Calculated properties

PBE0 run on HfAuIn in F-43m, -1% biaxial strain in the (001) plane finished: computed band gap = 1.21 eV
DD-r2SCANH run on Li3Cs3P2 in R-3m finished: computed band gap = 2.62 eV